Q: What does r2SCAN meta-GGA give for Y₂Rh₃Ga [No. 166]?
A: The permittivity at 633 nm (ε1) is -1.7 and the permittivity at 633 nm (ε2) is 25.

Q: What does r2SCAN meta-GGA give for V₂MoAl [No. 123]?
A: The permittivity at 633 nm (ε1) is 11 and the permittivity at 633 nm (ε2) is 28.

Task: estimate the r2SCAN meta-GGA result for Rh₄Pd₂In₂C [No. 123].
Answer: permittivity at 633 nm (ε1) -12 and permittivity at 633 nm (ε2) 26

Task: estimate the r2SCAN+rVV10 result for Nb₂PdSe₄S₂ [No. 12].
Answer: permittivity at 633 nm (ε1) 12 and permittivity at 633 nm (ε2) 8.6

Q: What does r2SCAN+rVV10 give for La₆Sb₂As₃Se [No. 12]?
A: The permittivity at 633 nm (ε1) is 8.3 and the permittivity at 633 nm (ε2) is 7.5.

Task: estimate the r2SCAN meta-GGA result for La₂Ag₂Au [No. 38].
Answer: permittivity at 633 nm (ε1) -7.7 and permittivity at 633 nm (ε2) 9.5

Q: What does r2SCAN+rVV10 give for In₂Nb₃Se₄S₂ [No. 187]?
A: The permittivity at 633 nm (ε1) is 13 and the permittivity at 633 nm (ε2) is 9.2.

Q: What does r2SCAN meta-GGA give for CuAu₃ [No. 139]?
A: The permittivity at 633 nm (ε1) is -8.9 and the permittivity at 633 nm (ε2) is 6.4.

Q: What does r2SCAN meta-GGA give for ScNiGa₃ [No. 62]?
A: The permittivity at 633 nm (ε1) is 0.85 and the permittivity at 633 nm (ε2) is 20.

Q: What does r2SCAN meta-GGA give for FeNiAl₂ [No. 123]?
A: The permittivity at 633 nm (ε1) is -1.1 and the permittivity at 633 nm (ε2) is 19.

Q: What does r2SCAN meta-GGA give for Zr3GaAl3 [C2/m]?
A: The permittivity at 633 nm (ε1) is 3.5 and the permittivity at 633 nm (ε2) is 18.

Task: estimate the r2SCAN meta-GGA result for Hf2Al6Si [C2/m].
Answer: permittivity at 633 nm (ε1) -3.2 and permittivity at 633 nm (ε2) 30